Calculated properties

## Mg2GaPN4 (space group Pmn21), +1.6% biaxial strain in the (001) plane, other dimensions held
DFT-PBEsol results
remark: without LO-TO splitting
ω_max(Γ): 901 cm⁻¹

## VRuFe4 (space group F-43m), on the lattice of TaRuFe4
TM results
remark: doubtful
net magnetization: 1.16 μB/atom

## Ga4AlP5 (space group I-4m2, #119)
optB88-vdW results
average volume per atom: 21.0 Å³/atom

## CdAs2 (space group I4_122, #98)
DFT-PBEsol results
elastic tensor component C33: 90.72 GPa
elastic tensor component C44: 32.14 GPa
polycrystalline Poisson's ratio ν (Hill average): 0.305

## D022 VAl3 (space group I4/mmm, #139), under +2.25% shear between [100] and [001]
DFT-PBEsol results
lowest optical phonon frequency at Γ (imaginary shown as negative): 220.3 cm⁻¹

## FrK3Br4 (space group Cmmm, #65)
DFT-PBEsol results
computed direct band gap: 4.014 eV

## Ag2GaBSSe3 (space group P1, #1), under biaxial strain of +2% in the (001) plane, other dimensions fixed
DD-RSH-CAM results
computed electronic band gap: 2.32 eV

## Ga3AlBAs5 (space group Imm2, #44)
DFT-r2SCAN results
lattice parameter along the a axis: 3.864 angstrom
lattice parameter b: 3.874 angstrom
unit-cell parameter c: 27.90 angstrom
volumetric mass density: 4.943 g/cc
average nearest-neighbor distance: 2.366 angstrom

## BaAu3Si (space group I4mm, #107)
optB88-vdW results
remark: doubtful: it includes the strain energy of another functional's geometry
formation energy from the elements: -0.57 eV/atom

## In3AlN3As (space group P3m1, #156)
PET-OMat-S (machine-learned potential) results
remark: without LO-TO splitting
ω_max(Γ): 666 cm⁻¹

## RhLiCu4 (space group F-43m)
LAK results
mean density of states in a window of roughly ±0.2 eV centred on E_F: 0.377 states/eV per atom

## L12 Mg3In (space group Pm-3m)
DFT-HSE06 results
remark: without LO-TO splitting
ω_max(Γ): 236 cm⁻¹

## NbAu4 (space group I4/m)
PBEsol+DMFT results
max. long-lived d moment (PM state): 0.476 μ_B
largest instantaneous d-shell moment m_inst: 1.842 μ_B
quasiparticle mass enhancement: 1.240

## MgIr3 (space group Imm2), -2.25% biaxial strain in the (001) plane, other dimensions held
MS-B86bl results
mean density of states in a window of roughly ±0.2 eV centred on E_F: 0.420 states/eV per atom
mean magnitude of the group velocity on the Fermi surface: 5.908 10⁵ m/s
E_strain: 32.16 meV/atom
average in-plane normal stress (+ tensile, − compressive): -17.07 GPa

## WCo2Ni (space group I4/mmm, #139)
DFT-HSE06 results
mean density of states in a window of roughly ±0.2 eV centred on E_F: 0.518 states/eV per atom
mean magnitude of the group velocity on the Fermi surface: 4.624 10⁵ m/s

## Al2Ga2NAs3 (space group Pmm2, #25)
optB88-vdW results
mean density of states in a window of roughly ±0.2 eV centred on E_F: 0.036 states/eV per atom

## Ga4N2PAs (space group R3m, #160), in the unit cell of Al4N2PAs
DFT-HSE06 results
computed electronic band gap: 0.00 eV

## CaPtP (space group P6_3/mmc, #194)
PET-OMat-S (machine-learned potential) results
remark: without LO-TO splitting
ω_max(Γ): 330 cm⁻¹

## Yb2ScInO (space group P4/mmm)
WC results
remark: doubtful: the average over energy may be far from the value at the Fermi level itself, and can even change the other way
mean density of states in a window of roughly ±0.2 eV centred on E_F: 2.982 states/eV per atom

## Sb2OSSe (space group C2/m, #12)
rVV10 results
remark: doubtful
hole effective mass m_h* harmonically averaged over directions: 0.575 mₑ

## spinel Mg2GeO4
PET-OMat-S (machine-learned potential) results
lattice thermal conductivity (κ_xx + κ_yy + κ_zz)/3 at 300 K: 30.16 W m⁻¹ K⁻¹
average κ_L at 300 K (isotopically pure): 31.44 W m⁻¹ K⁻¹

## antiperovskite Mn3CuN
MACE-MPA-0 (machine-learned potential) results
remark: not the ground state
formation energy from the elements: -0.17 eV/atom

## InB4PSb4 (space group I-4, #82)
DFT-HSE06 results
average volume per atom: 18.8 Å³/atom

## Sc6Tl2InS3 (space group C2/m)
DFT-PBEsol results
remark: without LO-TO splitting
ω_max(Γ): 367 cm⁻¹

## In3Ga2As2Sb3 (space group R3m)
r²SCAN+SOC results
average volume per atom: 30.0 Å³/atom

## WCoP (space group P-62m)
DFT-HSE06 results
mean density of states in a window of roughly ±0.2 eV centred on E_F: 0.293 states/eV per atom

## SrRh2GeAs (space group Fmm2, #42)
PBEsol+DMFT results
computed electronic band gap: 0.00 eV

## K2Mg2AsP (space group P21/m), 2 + 2 superlattice
GW (G₀W₀@HSE06) results
computed electronic band gap: 2.59 eV

## GaAlO2 (space group R-3m, #166)
DFT-PBEsol results
mean density of states in a window of roughly ±0.2 eV centred on E_F: 0.023 states/eV per atom

## TiFeNiAl (space group F-43m, #216), +3% biaxial strain parallel to (001)
PET-OMat-S (machine-learned potential) results
remark: without LO-TO splitting
ω_max(Γ): 351 cm⁻¹

## HfSiC2 (space group P63mc)
DFT-PBEsol results
elastic-constant Debye temperature T_D: 390.3 K

## Cs2RbScF6 (space group Fm-3m, #225)
DFT-r2SCAN results
ε(0): 11.1